DFT results

rhombohedral K4MnPtF12 (R-3m) was studied in DFT (PBE), where its calculated energy gap equals 2.21 eV.